Computed values

## step AlI* + H* ⟶ HI* + Al* on the mixed Al/Ni-terminated NiAl(110) slab
r²SCAN+rVV10//rev-vdW-DF2 results
remark: the same calculation in rev-vdW-DF2 missed its lab check; only an estimate, as no saddle converged
activation energy relative to the separately adsorbed reactants: 2.59 eV

## the reaction CH3C(C)CHC(CH3)CH2O* + O* → CH3C(C)CHC(CH3)CHO* + OH* on Ru(10-11)
optB88-vdW//rev-vdW-DF2 results
remark: the same calculation in rev-vdW-DF2 missed its lab check
activation energy relative to the separately adsorbed reactants: 1.51 eV

## the reaction CH2CHCH* + O* → CH2CHC* + OH* on Rh(111)
optB88-vdW//rev-vdW-DF2 results
remark: the same calculation in rev-vdW-DF2 missed its lab check
activation energy relative to the separately adsorbed reactants: 1.33 eV

## reaction Me-amd* + O* → CH3NC(CH3)NCH2* + OH* on Ir(111), Me-amd: N,N'-dimethylacetamidinate
optB88-vdW//rev-vdW-DF2 results
remark: the same calculation in rev-vdW-DF2 missed its lab check
activation energy relative to the separately adsorbed reactants: 1.31 eV

## reaction Sc(Me-amd)* + H* → Sc* + HMe-amd* on Al/Sc-terminated Al3Sc(111), HMe-amd: N,N'-dimethylacetamidine, Me-amd: N,N'-dimethylacetamidinate
RPBE//rev-vdW-DF2 results
remark: the saddle is only one stage's, and another may be higher; the barrier may be too low, as DFT didn't follow the whole path; DFT didn't follow the whole path
activation energy relative to the separately adsorbed reactants: 2.51 eV

## CH3CH* + O* → CH2CH* + OH* step on the (110) surface of Mo
optB88-vdW//rev-vdW-DF2 results
remark: the same calculation in rev-vdW-DF2 missed its lab check
activation energy relative to the separately adsorbed reactants: 1.36 eV

## CH3CC* + O* → CH2CC* + OH* step on the (110) surface of W
r²SCAN+rVV10//rev-vdW-DF2 results
remark: the same calculation in rev-vdW-DF2 missed its lab check
activation energy relative to the separately adsorbed reactants: 1.84 eV

## TiF4* + AlI2* ⟶ AlFI2* + TiF3* step at the Al-terminated γ-TiAl (110) slab
r²SCAN+rVV10//rev-vdW-DF2 results
remark: the same calculation in rev-vdW-DF2 missed its lab check; the slab's lower magnetic state isn't used
activation energy relative to the separately adsorbed reactants: 0.65 eV